Computed values

Crystal	Space group	System	Method	Remark	Result
bismuth sulfide Bi2S3	-	two-dimensional (2D) nanosheet	HSE06@PBE	-	E_vac − E_CBM 5.2 eV
WSSe	-	two-dimensional (2D) nanosheet, +3% in-plane uniaxial strain perpendicular to the shortest lattice vector, other dimensions fixed	Stillinger-Weber (force field)	-	frequency of the lowest Γ-point optical mode (negative values denote imaginary frequencies) 124.6 cm^-1
intermetallic PdAu	Imma, No. 74	-	DFT-PBEsol	-	calculated band gap 0.0 eV
TaSiC2	P3m1, No. 156	-	DFT-PBEsol	-	average DOS within approximately ±0.2 eV of the Fermi level 0.489 states/eV per atom; average electron speed at the Fermi level 3.328 10⁵ m/s; intraband plasma frequency ω_p (isotropic average) 3.859 eV; in-plane Drude plasma frequency 3.751 eV; c-axis unscreened plasma energy 4.068 eV; bulk resistivity × MFP, directional mean 13.44 10⁻¹⁶ Ω m²
Sn2Pt2S7Se	Cm, No. 8	uniaxial strain ε = +3% along [100]	PBE+D3(BJ)	-	electron effective mass m* 0.51 m0
lanthanum nickel tin hydride LaNiSnH2	P63/mmc, No. 194	uniaxial strain ε = +3% along [0001]	PET-OMat-S (machine-learned potential)	-	V/N 15 Å³ per atom
TaSi2C3	P3m1, No. 156	-	rev-vdW-DF2	-	formation energy 0.5 eV per atom
BaMgF2I2	Cm	-	DFT-PBE	doubtful	m_h* (harmonic average over directions) 1.105 m0
ordered W0.5Mo0.5O3	P4/mmm, No. 123	-	DFT-PBE	-	a-axis length 5.412 angstrom; unit-cell parameter c 3.827 angstrom; density ρ 5.567 g/cm3; mean NN distance 1.911 angstrom
α-Ti	P63/mmc, No. 194	P = 2 GPa	DFT-PBEsol	doubtful: it includes the strain energy of another functional's geometry	ΔH relative to P6/mmm 17.02 meV atom⁻¹
Na2CuF4	P21/c	+3% uniaxial strain along [010]	SCAN	-	largest atomic spin magnetic moment 0.777 μ_B
strontium magnesium selenide SrMgSe2	R-3m, No. 166	ε_biax = -0.75% in the (0001) plane	DFT-PBEsol	without LO-TO splitting	highest phonon wavenumber at q = 0 (without LO–TO splitting) 256 cm^-1